{"formula": "low-density amorphous InGaZnO4 (5.24 g/cm³)", "case": "O atom (bonded to 1 In, 1 Ga and 1 Zn at 1.82 to 2.17 Å), defect-free, quenched sample 3", "xc": "r2SCAN with semicore states", "remark": "such values missed their lab check; a learned potential made the glass", "nuclear quadrupole coupling constant C_Q of ¹⁷O [MHz]": 4.28}
{"formula": "amorphous ternary oxide containing indium and zinc in a mole ratio of 1 to 3", "case": "O atom (bonded to 4 Zn at 1.94 to 2.08 Å), defect-free, quenched sample 1", "xc": "r2SCAN with semicore states", "remark": "such values missed their lab check; a learned potential made the glass; the sign means little, as η is near 1", "nuclear quadrupole coupling constant C_Q of ¹⁷O [MHz]": 1.37}
{"formula": "amorphous phase of In-Ga-Zn-O with 1:1:2 cation stoichiometry", "case": "O atom (bonded to 2 In and 2 Zn at 2.03 to 2.11 Å), defect-free, quenched sample 1", "xc": "HSE06 on r2SCAN geometries", "remark": "such values missed their lab check; a learned potential made the glass", "nuclear quadrupole coupling constant C_Q of ¹⁷O [MHz]": -2.21}
{"formula": "amorphous phase of In-Ga-Zn-O with 4:2:3 cation stoichiometry", "case": "O atom (bonded to 4 In at 2.16 to 2.26 Å), defect-free, quenched sample 2", "xc": "r2SCAN with semicore states", "remark": "such values missed their lab check; a learned potential made the glass", "nuclear quadrupole coupling constant C_Q of ¹⁷O [MHz]": 2.43}